DFT results

Q: What does LAK on r2SCAN geometries give for an In atom (bonded to 7 O; to 6 O without the defect; 3.53 Å from the defect) at an O vacancy holding one H (charge +1; as H on metal; the missing O was bonded to 1 In and 2 Ga; nearest metals In at 1.6 Å, Ga at 1.9 Å, Ga at 3.2 Å, In at 3.2 Å and Ga at 3.3 Å) in amorphous In-Ga-O with In:Ga = 2:1 (remark: such values missed their lab check, which had only other elements; a learned potential made the glass; includes a lasting rearrangement of the glass)?
A: The ¹¹⁵In C_Q is 127 MHz.

Task: estimate the transition-state theory with Eckart tunneling on r2SCAN-D4//ωB97X-D3(BJ) result for the reaction SiH<sub>2</sub>(N(CH<sub>3</sub>)<sub>2</sub>)(OCH<sub>3</sub>)(g) + CH<sub>3</sub>OH(g) → SiH(N(CH<sub>3</sub>)<sub>2</sub>)(OCH<sub>3</sub>)<sub>2</sub>(g) + H<sub>2</sub>(g) (remark: the same calculation in ωB97M-V missed its lab check on rates).
Answer: log10(k<sub>∞</sub>/cm³ molecule⁻¹ s⁻¹) at 100 °C -27.2, log10(k<sub>∞</sub>/cm³ molecule⁻¹ s⁻¹) at 200 °C -24.7, log10(k<sub>∞</sub>/cm³ molecule⁻¹ s⁻¹) at 300 °C -23.0 and log10(k<sub>∞</sub>/cm³ molecule⁻¹ s⁻¹) at 400 °C -21.8

Task: estimate the DFT (r2SCAN) result for Re-segregated Mo(110)/wz-AlN(000-1) coincidence interface, N-terminated (one solute atom per 0.84 nm², with AlN strained 1.4% and -0.6% to fit a 6:5 surface-cell match at 19.5° rotation) (remark: this method missed its lab check; an idealized interface, with no sites tried inside the AlN; includes a transfer of charge that parted faces wouldn't have).
Answer: change in ideal work of separation per segregant atom, Rice-Wang thermodynamic model, segregant on the AlN fracture surface (negative if embrittling) 0.03 eV and ΔW<sub>sep</sub>/A, solute on the AlN fracture surface 0.01 J m⁻²

Q: What does harmonic transition-state theory on optB88-vdW//rev-vdW-DF2 give for HCOOH* dissociation to HCOO* + H* on C<sub>2</sub>H<sub>5</sub>/Ru(0001) with 4.9 C<sub>2</sub>H<sub>5</sub> species/nm² (cell cross-section 1.02 nm^2) (remark: the same calculation in rev-vdW-DF2 missed its lab check on clean surfaces' barriers; the layer has a lower arrangement that the search missed; the search may have missed a lower arrangement of the layer; any barrier to entering the layer is left out)?
A: The decadic logarithm of the reactive sticking coefficient at 300 °C in the absence of blocking by the layer is 0.0.

Q: What does DFT (PBEsol) give for the band of the antisymmetric Mo-O stretch of O bonded to Mo (one mode per cell) at the reacting site after the step O-H* + MoO2Cl2 → O-MoO2Cl* + HCl on Si<sub>0.5</sub>Ge<sub>0.5</sub>(100) with OH at each dimer's Si site and H at its Ge site, arranged on alternate sides of the dimer row (supercell cross-section 1.2 nm²) (remark: one random arrangement of the alloy; the product may have lower forms)?
A: The harmonic vibrational frequency is 942 cm⁻¹.

Q: What does r2SCAN molecular dynamics give for one impact of a neutral 50 eV Ar atom on fluorinated monoclinic HfO2(-111), with 18.3 F per nm², after adding 6.1 HF per nm² (normally incident, aimed 1.12 Å from H at depth 2.2 Å and 0.58 Å from O at depth 2.9 Å, substrate temperature 0 K, depths relative to the highest substrate atom, negative above it) (remark: one trajectory, not a mean)?
A: The projectile d<sub>NN</sub> (t = 269.9 fs) is 2.32 angstrom.

Q: What does optB88-vdW on rev-vdW-DF2 geometries give for an ordered monolayer of the carboxylic acid C12H24O2 (R-COOH → RCOO* + H*, R = undecyl, H* on a surface anion) on bare AlN(10-10) (remark: not checked against measurements; a small difference, which magnifies errors)?
A: The ΔE<sub>rxn</sub> per additional molecule for a coverage change from 2.59 to 3.24 nm⁻² (exothermic if negative) is -6.1 eV and the ΔE<sub>rxn</sub> per additional molecule for a coverage change from 3.24 to 4.32 nm⁻² (exothermic if negative) is -3.6 eV.

Task: estimate the r2SCAN ΔSCF on r2SCAN+rVV10 geometries result for a Ti atom (in Cl3Ti; bonded to 3 Cl, and to N and Ti of the surface) of the adsorbed product of the step TiCl4 → TiCl3* + Cl* on clean (100)-oriented TiN surface (coverage 0.86 × 10¹⁴ cm⁻²) (remark: its lab check passed, but had no case like this; not fully relaxed in its magnetic state; its calibration, in a metal, may not carry over; the product may have lower forms; may include a change of magnetic state; less sure for a transition metal in a compound).
Answer: binding energy of the Ti 2p3/2 photoemission line (zero at the Fermi level, calibrated using one measured line) 453.70 eV